DFT results

hafnium tantalum nickel silicide HfTaNi₄Si₄ (Cmmm, orthorhombic)
functional: MACE-MPA-0 (machine-learned potential)
formation energy: -0.63 eV/atom

Sr₃OS₂ (P3̄m1, trigonal)
functional: r²SCAN
formation energy: -2.55 eV/atom

Li₂MgGeSe₃S (P1, triclinic)
functional: TPSS
formation energy: -1.00 eV/atom

TaNbRu6 (P4/mmm)
functional: r²SCAN
formation energy: -0.18 eV/atom

Nb-Ni-Cu compound NbNi₂Cu (I4/mmm, tetragonal)
functional: r2SCAN-L
formation energy: -0.14 eV/atom

La-Pd-Ga compound LaPdGa (Imm2, orthorhombic)
functional: GGA-PBEsol
formation energy: -0.84 eV/atom

Ni-Cu-Mg compound Ni₂CuMg₃ (P3̄m1, trigonal)
functional: HSE
formation energy: -0.12 eV/atom

ScZnIn2 (P4/mmm)
functional: optB86b-vdW
formation energy: -0.34 eV/atom

Hf₃ZrCN₂ (I4mm, tetragonal)
functional: MACE-MPA-0 (machine-learned potential)
formation energy: -1.37 eV/atom

Ag₂HgSiS₂Se₂ (Fmm2, orthorhombic)
functional: SCAN
remark: doubtful: it includes the strain energy of another functional's geometry
formation energy: -0.33 eV/atom

LiBrF₂ (R3̄m, rhombohedral)
functional: GGA-PBEsol
formation energy: -1.72 eV/atom

Li2BaGeO4 (I-42m)
functional: SevenNet-l3i5 (machine-learned potential)
formation energy: -2.18 eV/atom

KSrMgIn (F-43m)
functional: GGA-PBEsol
formation energy: 0.00 eV/atom

cesium thorium gold telluride Cs₂ThAu₂Te₄ (C2/m, monoclinic)
functional: r²SCAN
formation energy: -1.07 eV/atom

Hf4AlSnC2 (P-6m2)
functional: SCAN+rVV10
remark: doubtful: it includes the strain energy of another functional's geometry
formation energy: -0.83 eV/atom

WMo₂Se₂Te₄ (P6̄m2, hexagonal)
functional: rVV10
formation energy: -0.23 eV/atom